Calculated properties

Sr2NdIn (No. 225) | MACE-MPA-0 (machine-learned potential) | heat of formation: 0.02 eV/atom
NiCrP (No. 189) | PBE (remark: doubtful: it includes the strain energy of another functional's geometry) | heat of formation: -0.31 eV/atom
HfNbSi2 (No. 47) | PBEsol | heat of formation: -0.47 eV/atom
MnCr2CoGe2 (P3m1) | vdW-DF-cx (remark: not the ground state; doubtful: it includes the strain energy of another functional's geometry) | heat of formation: -0.03 eV/atom
HgZn3S3Te (Cm) | LDA (remark: doubtful: it includes the strain energy of another functional's geometry) | heat of formation: -0.54 eV/atom
YSc2In2N5 (No. 107) | revTPSS (remark: doubtful: it includes the strain energy of another functional's geometry) | heat of formation: -1.02 eV/atom
SbAlPAs (P3m1) | PBE+D3(BJ) (remark: doubtful: it includes the strain energy of another functional's geometry) | heat of formation: -0.03 eV/atom
WSiC2 (No. 186) | PBE (remark: doubtful: it includes the strain energy of another functional's geometry) | heat of formation: 0.29 eV/atom
AgInO2 (No. 123) | PBE+D3(BJ) | heat of formation: -0.52 eV/atom
α-Al2O3 (R-3c) | PBE (remark: doubtful: it includes the strain energy of another functional's geometry) | heat of formation: -2.94 eV/atom; vs experiment: formation enthalpy -1675.7 kJ/mol (α)
BiGaPSb (No. 25) | PET-OMAD-S (machine-learned potential) | heat of formation: 0.08 eV/atom
CdZnTeSe (No. 24) | PBE | heat of formation: -0.55 eV/atom
Ta3VB4 (No. 6) | PET-OMat-S (machine-learned potential) | heat of formation: -0.79 eV/atom
AgF2 (No. 136) | PET-MAD-S 1.6 (machine-learned potential) (remark: doubtful: it includes the strain energy of another functional's geometry) | heat of formation: -1.28 eV/atom; vs experiment: AgF2 (α, Pbca): formation enthalpy -365 kJ/mol, or -1.26 eV/atom
NiCr2S4 (No. 227) | LDA (remark: doubtful: it includes the strain energy of another functional's geometry) | heat of formation: -0.74 eV/atom
ZrPd4AuZn2 (No. 166) | r2SCAN (remark: doubtful: it includes the strain energy of another functional's geometry) | heat of formation: -0.52 eV/atom
Cu2In2SSe3 (No. 5) | PET-OMAD-S (machine-learned potential) | heat of formation: -0.43 eV/atom
Zr4PdPt3Si4 (No. 6) | SevenNet-l3i5 (machine-learned potential) | heat of formation: -1.13 eV/atom
Sr2HfTiO6 (No. 25) | r2SCAN | heat of formation: -3.59 eV/atom
ordered Ge0.25Si0.75O2 (No. 149) | PBE+D3 (remark: doubtful: it includes the strain energy of another functional's geometry) | heat of formation: -2.35 eV/atom
Sc5Mn2Cd4 (No. 55) | PBE | heat of formation: -0.12 eV/atom
ordered PtSe1.75Te0.25 (No. 8) | r2SCAN+rVV10 (remark: doubtful: it includes the strain energy of another functional's geometry) | heat of formation: -0.44 eV/atom
ordered Ta0.25Nb0.75O2 (No. 10) | SevenNet-l3i5 (machine-learned potential) (remark: doubtful: it includes the strain energy of another functional's geometry) | heat of formation: -2.16 eV/atom
Y2ZrSiO7 (No. 8) | PBEsol | heat of formation: -3.41 eV/atom